DFT results

PbGe3Si (Imm2), +3% uniaxial strain along [010] / PBEsol / DOS near EF (about ±0.2 eV): 0.117 states/eV per atom / strain energy: 4.800 meV atom⁻¹ / uniaxial tensile stress (negative in compression): 1.949 GPa
Ga2B3As3Sb2 (Imm2), at 16 GPa / HSE06 / DOS near EF (about ±0.2 eV): 0.039 states/eV per atom
TaGe (P-6m2) / SCAN / DOS near EF (about ±0.2 eV): 0.402 states/eV per atom / average band velocity magnitude at EF: 6.771 10⁵ m/s
Ti5Ru (P4/mmm) / revTPSS / DOS near EF (about ±0.2 eV): 1.371 states/eV per atom
MgAu2Sn (P4/mmm) / WC / DOS near EF (about ±0.2 eV): 0.323 states/eV per atom
SnTeH2 (R-3m) / LDA / DOS near EF (about ±0.2 eV): 0.398 states/eV per atom
HfWS2Te2 (P3m1) / vdW-DF / DOS near EF (about ±0.2 eV): 0.313 states/eV per atom
YbRu2P2 (I4/mmm) / r²SCAN (remark: doubtful) / DOS near EF (about ±0.2 eV): 0.666 states/eV per atom